Crystal	System	Theory	Al-C bond length before breaking [angstrom]
otherwise clean GaSb(110)	reaction Al(CH3)2* → AlCH3* + CH3(g) (desorption of a radical) at a surface Sb atom, 1.58 nm² cell	r2SCAN+rVV10	1.95